| Formula | Space group | Method | Volume per atom [Å^3/atom] |
|---|---|---|---|
| BAl2N3 | P-3m1 | DFT (PBEsol) | 7.3 |